Compound & Space group & System & Functional & Density of states within about 0.4 eV of the Fermi level [states/eV per atom] \\
\hline
CuNbSe₂ & P6₃mc, #186 & neutral V_{Nb} defect, supercell of 32 atoms & rVV10 & 0.292 \\
Zn₂Cu₂Mg₃P₄ & P3̄m1, #164 & - & r2SCAN-L & 0.055 \\